Formula & Symmetry & Method & Formation energy from the elements [eV atom⁻¹] \\
\hline
trigonal Y$_2$SbBr$_2$ & P-3m1, no. 164 & r2SCAN+rVV10 & -1.72 \\
FeCoPd3 & P21/m & r²SCAN & -0.07 \\
orthorhombic Sc$_6$Rh$_5$Au & Cmmm, no. 65 & r²SCAN & -1.00 \\
tetragonal Y$_5$Zn$_4$Al & P4/mmm, no. 123 & r²SCAN & -0.40 \\